{"compound": "diffusion of the Si vacancy along the Σ5 (310)[001] symmetric tilt grain boundary in fluorite CoSi2", "method": "DFT (r2SCAN)", "remark": "not checked against measurements", "point-defect segregation energy from bulk CoSi2 (negative if exothermic) [eV]": -1.81}